orthorhombic W2MoSi6 (No. 21), (001) in-plane biaxial strain of -1%
functional: GGA-PBE
lattice parameter a: 4.570 angstrom
lattice parameter b: 7.925 angstrom
c lattice constant: 6.681 angstrom
theoretical density: 8.676 g/cm³
average nearest-neighbor distance: 2.580 angstrom
smallest first-neighbour distance of silicon: 2.574 angstrom

trigonal W3ReS2Se6 (No. 156)
functional: PBE+D3(BJ)
lattice parameter a: 3.231 angstrom
c lattice constant: 25.25 angstrom
theoretical density: 9.281 g/cm³
average nearest-neighbor distance: 2.491 angstrom